r2SCAN+rVV10 gives a Co atom (bonded to 6 O) of gaseous tris(acetylacetonato)cobalt (Co(acac)3) (isolated molecule) a Co-O bond distance of 1.88 angstrom. DD-PBE0 predicts that H interstitial in amorphous In-Ga-O (In:Ga = 1:2) (180-atom sample no. 6) (remark: a learned potential made the glass; the activation energy is too high, to judge by measurements) has a long-range diffusion barrier relative to the most stable site, q = +1 of 1.25 eV. scalar-relativistic LDA predicts that an isolated pair of neutral F and Sr atoms (lowest electronic state found, head-on collision, by centre-of-mass energy) (remark: not checked against measurements) has a turning-point distance for a collision energy of 1000 eV of 0.4427 angstrom and a turning-point distance for a collision energy of 3000 eV of 0.2891 angstrom. r2SCAN+rVV10 gives the etch step *OH + *OH → *O + H2O(g) (H2O forming from OH and a neighbouring OH; once the site has reacted with 2 HBr) on bare tetragonal SrTiO3(001), TiO2-ended (1.21 nm² cell) a lower bound on the barrier's imaginary frequency along the reaction coordinate at the transition state of 498 cm-1.